[r2SCAN+rVV10] clean GaAs(001)-β2(2×4), neutral S atom on As's site, 2.55 nm² cell (remark: includes a rearrangement of the surface; the reference has a trapped carrier, so it depends on that one's depth): mean length of the S atom's bonds to the host (in the third atomic layer (a threefold site next to one anion)) = 2.25 Å